{"formula": "a single B adatom on bare NiSi(010), in the setting Pnma, whose b is the shortest axis", "xc": "transition-state theory on RPBE with r2SCAN+rVV10's prefactor", "remark": "the same calculation in r2SCAN+rVV10 missed its lab check on barriers; it lies within the top layers, so is no ordinary adatom; probably depends on the cell's size; the thin slab distorts; the surface is metastable, as it has a lower form", "adatom hop rate per path along the easy diffusion direction at 25 °C [s⁻¹]": 0.00041, "adatom hop rate per path along the easy diffusion direction at 100 °C [s⁻¹]": 0.82, "adatom hop rate per path along the easy diffusion direction at 250 °C [s⁻¹]": 4800, "adatom hop rate per path along the easy diffusion direction at 400 °C [s⁻¹]": 600000}
{"formula": "a single Co adatom on Ta(110) with Ti in a quarter of its top layer", "xc": "transition-state theory on r2SCAN+rVV10 with PBEsol's prefactor", "remark": "not checked against measurements; functionals disagree on its spin; the slab's magnetism may be an artefact; the added element's arrangement is assumed", "adatom hop rate per path along the easy diffusion direction at 25 °C [s⁻¹]": 13000, "adatom hop rate per path along the easy diffusion direction at 100 °C [s⁻¹]": 550000, "adatom hop rate per path along the easy diffusion direction at 250 °C [s⁻¹]": 4.1e+07, "adatom hop rate per path along the easy diffusion direction at 400 °C [s⁻¹]": 4.5e+08}
{"formula": "Ni single adatom on graphene, 1.5% biaxial stretch", "xc": "transition-state theory on rev-vdW-DF2 with r2SCAN+rVV10's prefactor", "remark": "the same calculation in r2SCAN+rVV10 missed its lab check on barriers", "adatom hop rate per path along the easy diffusion direction at 25 °C [s⁻¹]": 5e+08, "adatom hop rate per path along the easy diffusion direction at 100 °C [s⁻¹]": 3e+09, "adatom hop rate per path along the easy diffusion direction at 250 °C [s⁻¹]": 2.4e+10, "adatom hop rate per path along the easy diffusion direction at 400 °C [s⁻¹]": 7.5e+10}
{"formula": "isolated Co atom adsorbed on Ru(0001) covered by two pseudomorphic Pd overlayers", "xc": "transition-state theory on RPBE with r2SCAN+rVV10's prefactor", "remark": "not checked against measurements; the added element's arrangement is assumed", "adatom hop rate per path along the easy diffusion direction at 25 °C [s⁻¹]": 2.5e+10, "adatom hop rate per path along the easy diffusion direction at 100 °C [s⁻¹]": 5.6e+10}
{"formula": "Mn/Au(111) (single adatom, 3% biaxial tensile strain)", "xc": "transition-state theory on RPBE with r2SCAN+rVV10's prefactor", "remark": "not checked against measurements; only a scale, as the barrier is under 3 kT", "adatom hop rate per path along the easy diffusion direction at 25 °C [s⁻¹]": 2.4e+11, "adatom hop rate per path along the easy diffusion direction at 100 °C [s⁻¹]": 3.9e+11, "adatom hop rate per path along the easy diffusion direction at 250 °C [s⁻¹]": 7.1e+11, "adatom hop rate per path along the easy diffusion direction at 400 °C [s⁻¹]": 9.8e+11}
{"formula": "Fe_1 on Os(0001)", "xc": "transition-state theory on r2SCAN+rVV10", "remark": "this method missed its lab check on barriers", "adatom hop rate per path along the easy diffusion direction at 25 °C [s⁻¹]": 3.8e+07, "adatom hop rate per path along the easy diffusion direction at 100 °C [s⁻¹]": 3.6e+08, "adatom hop rate per path along the easy diffusion direction at 250 °C [s⁻¹]": 4.8e+09, "adatom hop rate per path along the easy diffusion direction at 400 °C [s⁻¹]": 2e+10}
{"formula": "isolated B adatom on the bare RuAl(110) surface", "xc": "transition-state theory on r2SCAN+rVV10 with rev-vdW-DF2's prefactor", "remark": "this method missed its lab check on barriers; the program warned about an electronic state; the slab's magnetism may be an artefact", "adatom hop rate per path along the easy diffusion direction at 25 °C [s⁻¹]": 2.4e-17, "adatom hop rate per path along the easy diffusion direction at 100 °C [s⁻¹]": 2.2e-11, "adatom hop rate per path along the easy diffusion direction at 250 °C [s⁻¹]": 0.00014, "adatom hop rate per path along the easy diffusion direction at 400 °C [s⁻¹]": 0.83}
{"formula": "Mn₁ on 1.5% biaxially strained (tensile) monolayer WSe2", "xc": "transition-state theory on PBEsol with r2SCAN+rVV10's prefactor", "remark": "the same calculation in r2SCAN+rVV10 missed its lab check on barriers; a closer site of lower spin may have been missed", "adatom hop rate per path along the easy diffusion direction at 25 °C [s⁻¹]": 1.4e+08, "adatom hop rate per path along the easy diffusion direction at 100 °C [s⁻¹]": 1.2e+09, "adatom hop rate per path along the easy diffusion direction at 250 °C [s⁻¹]": 1.4e+10, "adatom hop rate per path along the easy diffusion direction at 400 °C [s⁻¹]": 5.6e+10}
{"formula": "single Ge adatom, θ-TaN(0001) with full NH coverage in place of the next N", "xc": "transition-state theory on r2SCAN+rVV10 with rev-vdW-DF2's prefactor", "remark": "this method missed its lab check on barriers; the program warned about an electronic state; the slab's magnetism may be an artefact; an idealized termination", "adatom hop rate per path along the easy diffusion direction at 25 °C [s⁻¹]": 4000, "adatom hop rate per path along the easy diffusion direction at 100 °C [s⁻¹]": 260000, "adatom hop rate per path along the easy diffusion direction at 250 °C [s⁻¹]": 3.1e+07, "adatom hop rate per path along the easy diffusion direction at 400 °C [s⁻¹]": 4.4e+08}
{"formula": "single adatom of Cu on Al(111) with one quarter of its top-layer sites taken by Zn", "xc": "transition-state theory on r2SCAN+rVV10", "remark": "not checked against measurements; the added element's arrangement is assumed", "adatom hop rate per path along the easy diffusion direction at 25 °C [s⁻¹]": 3.9e+09, "adatom hop rate per path along the easy diffusion direction at 100 °C [s⁻¹]": 1.5e+10, "adatom hop rate per path along the easy diffusion direction at 250 °C [s⁻¹]": 6.8e+10}
{"formula": "isolated Pd adatom on 2 ML of pseudomorphic Pd on W(110)", "xc": "transition-state theory on PBEsol with r2SCAN+rVV10's prefactor", "remark": "not checked against measurements; the added element's arrangement is assumed", "adatom hop rate per path along the easy diffusion direction at 25 °C [s⁻¹]": 3600, "adatom hop rate per path along the easy diffusion direction at 100 °C [s⁻¹]": 220000, "adatom hop rate per path along the easy diffusion direction at 250 °C [s⁻¹]": 2.4e+07, "adatom hop rate per path along the easy diffusion direction at 400 °C [s⁻¹]": 3.3e+08}
{"formula": "single Co adatom on one pseudomorphic layer of Cu grown on Ir(111)", "xc": "transition-state theory on RPBE with r2SCAN+rVV10's prefactor", "remark": "not checked against measurements; the search for paths was incomplete; the added element's arrangement is assumed", "adatom hop rate per path along the easy diffusion direction at 25 °C [s⁻¹]": 9.1e+10}